Computed values

According to ωB97M-V//r²SCAN+rVV10, GaMe3 adsorbed on bare amorphous HfO2 (coverage 0.84 per nm², intact) (remark: not checked against measurements; one small patch, and a learned potential made the glass) has an adsorption energy (negative if bound) of -1.83 eV.
According to optB88-vdW//rev-vdW-DF2, Sc(acac)3 adsorbed on Al/Sc-terminated Al3Sc(111) precovered with 4.9 CH3 per nm² (2.03 nm² cell, acac: acetylacetonate) (remark: the same calculation in rev-vdW-DF2 missed its lab check on clean surfaces) has an adsorption energy E_ads (negative = bound) of -1.81 eV.
According to r²SCAN+rVV10//rev-vdW-DF2, cyclo[C(CO)CHCHCHCH](ads) on Pt(111) (remark: the same calculation in rev-vdW-DF2 missed its lab check) has an adsorption energy E_ads (negative = bound) of -3.76 eV and a formation energy taking H2O(g), CH4(g) and H2(g) as reference states of 6.58 eV.
At the r²SCAN+rVV10//rev-vdW-DF2 level, (CH3)2NNH2 on CH2CHCH2-precovered Ru(0001) (2.9 CH2CHCH2/nm²) (1.02 nm² surface supercell) (remark: the same calculation in rev-vdW-DF2 missed its lab check on clean surfaces) shows an adsorption energy E_ads (negative = bound) of -1.32 eV and a ΔE_ads relative to the clean surface (positive = weaker adsorption) of 0.75 eV.
At the optB88-vdW//rev-vdW-DF2 level, SiH3N(CH3)2/NiSi(111) (Ni/Si termination, acac precoverage 1.9 × 10¹⁴ cm⁻²) (1.54 nm² cell, acac: acetylacetonate) (remark: the same calculation in rev-vdW-DF2 missed its lab check on clean surfaces; an adsorbed state may be short-lived) shows an adsorption energy E_ads (negative = bound) of -0.63 eV.
At the optB88-vdW//rev-vdW-DF2 level, MoO2Br2 on CO-precovered Mo(110) (10.7 CO/nm²) (1.12 nm² surface supercell) (remark: the same calculation in rev-vdW-DF2 missed its lab check on clean surfaces; it may split as it lands) shows an adsorption energy E_ads (negative = bound) of -1.11 eV and a ΔE_ads relative to the clean surface (positive = weaker adsorption) of 4.27 eV.
At the optB88-vdW//rev-vdW-DF2 level, Ru(EtCp)2 adsorbed on Al-terminated RuAl(100) precovered with 1.9 CH3CH(CH2)CH3 per nm² (1.61 nm² cell) (remark: the same calculation in rev-vdW-DF2 missed its lab check on clean surfaces) shows an adsorption energy E_ads (negative = bound) of -1.40 eV and a ΔE_ads relative to the clean surface (positive = weaker adsorption) of -0.52 eV.
At the RPBE//rev-vdW-DF2 level, SiF4 on the Si/Ti-terminated C54 TiSi2(131) surface (a < b < c setting) (remark: the same calculation in rev-vdW-DF2 missed its lab check) shows an adsorption energy E_ads (negative = bound) of -0.04 eV and a formation energy taking HF(g), SiH4(g) and H2(g) as reference states of -4.67 eV.
According to ωB97M-V//r²SCAN+rVV10, GaMe3 adsorbed on bare tetragonal SrTiO3(001), TiO2-ended (coverage 0.83 per nm², intact) (remark: not checked against measurements; the real surface's reconstruction is left out) has an adsorption energy (negative if bound) of -1.55 eV.
According to HSE06-D3//r²SCAN+rVV10, acetylacetone (enol) adsorbed on diamond(111), with one H on each top C atom (coverage 1.14 per nm², intact) (remark: not checked against measurements) has an adsorption energy (negative if bound) of -0.52 eV.
At the r²SCAN+rVV10//rev-vdW-DF2 level, Si2Cl6 adsorbed on the N(CH3)2-precovered Si-terminated NbSi2(10-12) surface (3.3 N(CH3)2/nm²) (1.53 nm² surface supercell) (remark: the same calculation in rev-vdW-DF2 missed its lab check on clean surfaces; an adsorbed state may be short-lived) shows an adsorption energy E_ads (negative = bound) of -0.62 eV and a ΔE_ads relative to the clean surface (positive = weaker adsorption) of -0.08 eV.
According to rev-vdW-DF2, CH3I adsorbed on Al-terminated NiAl(100) (remark: this method missed its lab check) has an adsorption energy E_ads (negative = bound) of -0.74 eV and a formation energy taking CH4(g), HI(g) and H2(g) as reference states of -0.08 eV.